DFT results

formula, symmetry, theory, result, experiment
IrK2ClF5, "Cmcm, #63", r2SCAN, net spin moment 0.00 Bohr magnetons per atom, -
Gd(OH)2Cl, P21/m, r2SCAN, largest site-resolved magnetic moment 6.89 μ_B; magnetisation μ0M 0.00 T; FM stabilisation energy against the most favourable competing order -1 meV per magnetic atom, -
chalcopyrite-type SnZnSb2, -, PBE, calculated density 5.43 g/cm^3; energy relative to competing phases -30 meV/atom; atomization energy per atom 2.48 eV/atom; density of states at the Fermi level 0.01 per eV per atom, "density 5.752 g/cm³ (chalcopyrite, X-ray)"
AlNi2KO6, "R-3, #148", r2SCAN+rVV10, formation energy from the elements -1.79 eV/atom, -
Ruddlesden–Popper PbCs2I2Cl2, -, HSE06, computed band gap 3.20 eV, optical gap 3.01 eV (diffuse reflectance)
FeMnCu2S4, "I-42m, #121", r2SCAN, atomic volume 18.6 Å^3/atom, -
AlInMnSe4, "I-4, #82", r2SCAN+rVV10, atomic volume 26.4 Å^3/atom, -
Nb3CeO9, "Ima2, #46", r2SCAN+U, formation energy from the elements -3.19 eV/atom, -
Cr5FeS8, "P2/m, #10", r2SCAN, atomic volume 16.9 Å^3/atom, -
half-Heusler SnAuMg, "F-43m, #216", r2SCAN, formation energy from the elements -0.47 eV/atom, -
B-Ta2O5, "C2/c, #15", r2SCAN, net spin moment 0.00 Bohr magnetons per atom, -
VCs2Cl5, "P4/mmm, #123", r2SCAN+U, net spin moment 0.00 Bohr magnetons per atom, -